S replacing Ru at the I2 fault, (0001) plane, in ruthenium metal (Ru) (P6₃/mmc) was studied in RPBE on r²SCAN geometries (remark: not checked against measurements; a lower structure may be missing), where its segregation energy (on the site nearest the fault plane, negative if bound) equals -0.570 eV.
Within r²SCAN (VASP), Sc on Si's site at the triple Shockley stacking fault (5,3) on (0001) in SiC (P63mc) (4H polytype, Zhdanov numbers counted towards the Si face, charge -1) (remark: not checked against measurements; uncertain by about 0.01 eV from the potential step across the fault) is found to have a segregation energy (on the site nearest the fault plane, negative if bound, from the bulk's cubic site, from the side of the polar fault on which the guest's energy is lower) of 0.328 eV and a segregation energy (on the lowest site near the fault, negative if bound, from the bulk's cubic site, from the side of the polar fault on which the guest's energy is lower) of 0.083 eV.